1. hydroxyl-covered (0001) face of alpha-Al2O3 with 15.3 bridged OH groups/nm², band of the C-H stretch of CH2 bonded to two C (the lower in wavenumber of 2 such; one mode per cell) at the reacting site after the step Ru(chd)(CO)3 → Ru(chd)(CO)2* + CO (chd = 1,3-cyclohexadiene), 1.4 nm² surface cell: r2SCAN+rVV10 (remark: such values missed their lab check in r2SCAN+rVV10; the product may have lower forms) band position (harmonic approximation) 2984 1/cm, Morse estimate of the anharmonic vibrational wave number 2849 1/cm, harmonic frequency of the deuterated isotopologue (D replacing H) 2174 1/cm
2. alpha-cristobalite SiO2 (101) surface carrying 4.9 × 10¹⁴ single silanols/cm², band of the O-H stretch of OH bonded to Si (one mode per cell) at the reacting site before the step O-Hf(C5H5)(OH)2* + H2O → O-Hf(OH)3* + CpH (earlier: HfCp(NMe2)3 binds at O-H and loses NMe2 as HNMe2, then H2O replaces the grafted group's NMe2 with OH, releasing HNMe2 (twice)), 1.6 nm² surface cell: r2SCAN+rVV10 (remark: such values missed their lab check in r2SCAN+rVV10) band position (harmonic approximation) 3777 1/cm, Morse estimate of the anharmonic vibrational wave number 3587 1/cm, harmonic frequency of the deuterated isotopologue (D replacing H) 2750 1/cm
3. bare beta-Ga2O3 (010), band of the symmetric N-C stretch of CH3 bonded to N (one mode per cell) at the reacting site after the step SiMe3(NMe2) → SiMe3* + NMe2*, 1.4 nm² surface cell: r2SCAN+rVV10 (remark: such values missed their lab check in r2SCAN+rVV10; the product may have lower forms) band position (harmonic approximation) 908 1/cm, harmonic frequency of the deuterated isotopologue (D replacing H) 816 1/cm
4. rhombohedral lanthanum aluminate, Vac_La–N_O complex, charge +1, C1 symmetry, further mode above the host's phonon bands: the 3rd highest of 3, largest on an O with 2 Al and 3 La as neighbours: r2SCAN harmonic wavenumber ν̃ 785 1/cm